| compound | theory | remark | theoretical optical gap E_opt from Tauc extrapolation [eV] | refractive index at 633 nm |
|---|---|---|---|---|
| amorphous Si0.52Sr0.35Ca0.13Ox | r²SCAN with HSE06's shift | a learned potential made the glass | 6.158 | 1.636 |
| amorphous Si52B48 oxynitride with 6% N | r²SCAN with HSE06's shift | a learned potential made the glass | 6.710 | 1.499 |
| amorphous Si0.4Al0.38Hf0.22Ox | r²SCAN with HSE06's shift | a learned potential made the glass | 6.163 | 1.694 |
| amorphous HfNbOx (Hf:Nb = 77:23) | r²SCAN with HSE06's shift | a learned potential made the glass | 4.539 | 2.126 |
| amorphous TaWOx (Ta:W = 85:15) | r²SCAN with HSE06's shift | a learned potential made the glass | 4.263 | 2.059 |
| amorphous Nb0.74Te0.26Ox | r²SCAN with HSE06's shift | a learned potential made the glass | 3.837 | 2.155 |
| amorphous Ta51Ti49 oxide | r²SCAN with HSE06's shift | a learned potential made the glass | 4.187 | 2.244 |
| amorphous Hf0.53Sr0.3Sc0.17Ox | r²SCAN with HSE06's shift | a learned potential made the glass | 5.530 | 1.969 |